First-principles data

When the Tm2Au2In (100) surface (P4/mbm) (outermost layer half a layer of In, subsurface Au) is calculated with r²SCAN, the work function is 4.2 eV.
When the Sc8CoNi2 (100) surface (C2/m) (outermost layer half a layer of Co, subsurface Sc) is calculated with r²SCAN, the work function is 2.8 eV.
When the Sr2Pd2Ge (111) surface (Fdd2) (outermost layer half a layer of SrPd, subsurface Sr) is calculated with r²SCAN, the work function is 2.6 eV.
When the MgNb2O4 (011) surface (Pbcm) (outermost layer half a layer of Nb, subsurface 2 O, MgNb, 2 O and Nb) is calculated with r²SCAN, the work function is 3.4 eV.